Simulation summary

With r2SCAN+rVV10, we obtain for (001)-oriented polar orthorhombic Hf0.5Zr0.5O2 (space group Pca2_1) between short-circuited (110)-oriented molybdenum electrodes (8 cation planes thick, ordered alloy, bcc Mo strained to fit the film, abrupt single-domain model, polarization counted from cubic fluorite, with 1/2 O added for each outermost cation at its top interface, polarized toward the top interface, planes counted from the interface that the polarization points away from) (remark: not checked against measurements) a local cation–anion polar displacement normal to the interface at cation plane 8 of 0.28 Å.